We ran TASK on Sr2Ag2SeTeF2 (P4mm) and found that its hole conductivity effective mass (directional harmonic mean) is 0.677 m₀.

We ran AM05 on Zr3PbO8 (I-42m) (remark: doubtful) and found that its hole conductivity effective mass (directional harmonic mean) is 1.902 m₀.

We ran TASK on Ag₂CdSnSe₂Te₂ (Fmm2, No. 42) and found that its hole conductivity effective mass (directional harmonic mean) is 0.197 m₀.

When PbGeO₄ (Pnc2, No. 30) is calculated with r2SCAN (remark: doubtful), the hole conductivity effective mass (directional harmonic mean) is 2.417 m₀.